Computed values

- YHf2N3 in P-3m1, No. 164: HSE06 (remark: doubtful: it includes the strain energy of another functional's geometry) formation enthalpy -1.92 eV atom⁻¹